{"formula": "In8 S1 Se6 Te1", "sg": "R3m, No. 160", "xc": "HSE06@PBE", "calculated smallest direct gap [eV]": 0.903}
{"formula": "C2 Ga1 Ta1", "sg": "P6₃mc, No. 186", "xc": "r2SCAN meta-GGA", "volume [Å³ per atom]": 13.6}